Q: What does r²SCAN give for HfPd$_2$Ni (I4/mmm)?
A: The ρ$_{calc}$ is 12.51 g/cm3, the ⟨d$_{NN}$⟩ is 2.759 Å, the lattice parameter a is 3.902 Å, the length of lattice vector c is 7.845 Å and the average distance from the Ni site to its 12 nearest neighbors is 2.764 Å.

Task: estimate the DD-r²SCANH result for Ba2InPO6 (Fm-3m) (+2.25% biaxial strain in the (001) plane).
Answer: computed VBM–CBM gap 2.89 eV

Q: What does GGA-PBEsol give for BaAu$_3$Si (R3m)?
A: The D(E) averaged from about 0.2 eV below to about 0.2 eV above E$_F$ is 0.308 states/eV per atom.

Task: estimate the HSE06 result for CrW$_2$ (C2/m) (using the VW$_2$ cell parameters).
Answer: minimum optical phonon frequency ω$_{min}$ at the Γ point (imaginary modes negative) 121.3 1/cm

Q: What does r²SCAN give for Nd$_2$BiO$_2$ (I4/mmm)?
A: The magnetic moment is 1.24 μ_B/atom.

Q: What does GGA-PBEsol give for Ag$_5$PdSn$_2$ (I4/mmm)?
A: The volume per atom is 17.6 Å^3/atom.

Q: What does PET-MAD-S 1.6+D3(BJ) (machine-learned potential) give for Ba$_6$S$_5$ (C2/m)?
A: The volume per atom is 35.0 Å^3/atom.

Q: What does HSE06+D3(BJ) give for AlGa3Se8 (P1)?
A: The electron effective mass m* is 0.31 m₀.